1. melt-quenched amorphous InGaZnO4 (quench rate 3 K/ps), O vacancy holding two H (charge +1; as H2; the missing O was bonded to 1 In, 1 Ga and 1 Zn; nearest metals In at 2.1 Å, Zn at 2.4 Å, Zn at 2.9 Å, Ga at 3.0 Å and Ga at 3.2 Å): hybrid DFT (HSE06) (remark: not checked against measurements; a learned potential made the glass; it may ionize in a larger cell) energy with respect to the mean of the two adjacent charge states (positive means this state is never stable) 1.01 eV
2. amorphous oxide with a metal composition of In:Ga:Zn = 1:1:4, O vacancy (charge +1; the missing O was bonded to 1 In, 1 Ga and 2 Zn; nearest metals Ga at 1.8 Å, Zn at 2.0 Å, In at 2.5 Å, Zn at 2.6 Å and Ga at 3.2 Å): hybrid DFT (HSE06) (remark: not checked against measurements; a learned potential made the glass) energy with respect to the mean of the two adjacent charge states (positive means this state is never stable) 0.57 eV
3. amorphous oxide with a metal composition of In:Ga:Zn = 1:3:6, O vacancy holding one H (charge 0; as H on metal; the missing O was bonded to 1 Ga and 3 Zn; nearest metals Zn at 1.6 Å, Zn at 1.7 Å, Zn at 1.8 Å, Zn at 3.5 Å and Zn at 3.5 Å): hybrid DFT (HSE06) (remark: not checked against measurements; a learned potential made the glass) energy with respect to the mean of the two adjacent charge states (positive means this state is never stable) 0.81 eV
4. amorphous In-Ga-Zn oxide (In:Ga:Zn = 3:1:1), O vacancy holding one H (charge 0; as H on metal; the missing O was bonded to 3 In and 1 Ga; nearest metals Ga at 1.6 Å, In at 2.3 Å, In at 2.5 Å, In at 3.6 Å and Ga at 3.8 Å): hybrid DFT (HSE06) (remark: not checked against measurements; a learned potential made the glass; it may ionize in a larger cell) energy with respect to the mean of the two adjacent charge states (positive means this state is never stable) 1.27 eV
5. amorphous ternary oxide containing gallium and zinc in a mole ratio of 5 to 1, O vacancy (charge +1; the missing O was bonded to 3 Ga; nearest metals Ga at 1.6 Å, Ga at 2.0 Å, Ga at 2.1 Å, Zn at 3.1 Å and Ga at 3.1 Å): hybrid DFT (HSE06) (remark: not checked against measurements; a learned potential made the glass) energy with respect to the mean of the two adjacent charge states (positive means this state is never stable) 1.47 eV
6. amorphous In-Ga-Zn oxide (In:Ga:Zn = 1:2:1), O vacancy (charge +1; the missing O was bonded to 1 In and 2 Ga; nearest metals Ga at 1.7 Å, In at 2.0 Å, Ga at 2.4 Å, Zn at 2.7 Å and Ga at 3.6 Å): hybrid DFT (HSE06) (remark: not checked against measurements; a learned potential made the glass) energy with respect to the mean of the two adjacent charge states (positive means this state is never stable) 1.38 eV
7. amorphous oxide with a metal composition of In:Ga:Zn = 2:1:1, O vacancy (charge +1; the missing O was bonded to 2 In and 2 Zn; nearest metals Zn at 1.8 Å, Zn at 1.9 Å, In at 2.0 Å, In at 2.4 Å and Ga at 3.7 Å): hybrid DFT (HSE06) (remark: not checked against measurements; a learned potential made the glass; it may ionize in a larger cell) energy with respect to the mean of the two adjacent charge states (positive means this state is never stable) 1.06 eV
8. amorphous ternary oxide containing indium and zinc in a mole ratio of 2 to 1, O vacancy (charge +1; the missing O was bonded to 1 In and 3 Zn; nearest metals Zn at 1.9 Å, Zn at 2.4 Å, In at 2.4 Å, Zn at 2.5 Å and In at 3.3 Å): hybrid DFT (HSE06) (remark: not checked against measurements; a learned potential made the glass) energy with respect to the mean of the two adjacent charge states (positive means this state is never stable) 1.22 eV